Simulation summary

Zn3S2F2 [#5]
functional: r²SCAN+rVV10
calculated least direct gap: 2.64 eV

Ra2Ca(O2)3 [C2/c]
functional: hybrid DFT (HSE06)
calculated least direct gap: 3.90 eV